DFT results

Compound	Case	Theory	Remark	O K-edge XAS centroid shift std. dev. (1σ, 29 sites) [eV]	Centroid shift of the O K-edge X-ray absorption, same atom with versus without the defect, mean over 3 sites bonded to 2 In [eV]	9-site average of the K-edge NEXAFS centroid shift for O bonded to 2 In and 1 Zn, with respect to the same atom in the defect-free cell [eV]	Centroid shift of the O K-edge X-ray absorption, same atom with versus without the defect, mean over 6 sites bonded to 3 In [eV]
amorphous InGaZnO_x (In/Ga/Zn molar ratio 3/1/2)	hydroxyl's O at interstitial H (charge +1)	r2SCAN with a full core hole	such values missed their lab check; a learned potential made the glass; some sites aren't minima in HSE06; some sites include a lasting rearrangement of the glass	0.23	1.01	0.94	0.97